## MgGa2Se4 (I-4)
r2SCAN+rVV10 results
density ρ: 4.54 g/cm^3
ΔE vs. competing phases: -8 meV per atom
cohesion energy: 3.59 eV/atom

## MgCoO₂ (C2/c, No. 15)
r2SCAN+U results
largest altermagnetic band splitting: 0.37 eV
average AM spin splitting: 0.070 eV
energy by which the lowest altermagnetic ordering is favored over its best non-AM competitor: 33.3 meV per magnetic atom

## MgIr₂ (Fd-3m, No. 227)
r²SCAN results
bulk modulus B: 209 GPa

## MgPt(CN)₂ (P6₃/mmc, No. 194)
r²SCAN results
magnetic moment per atom: 0.00 Bohr magnetons per atom